Calculated properties

hydroxylated m-HfO₂(-111) with 2.3 terminal and 2.3 bridging OH per nm², reaction O-H* + BH3 → O-BH2* + H2 (first ligand exchange), lateral cell size 1.31 nm²; r2SCAN+rVV10 (remark: other bonds change too; charges from the smooth valence density); Bader charge of the reacting B atom at the transition state: 1.99 e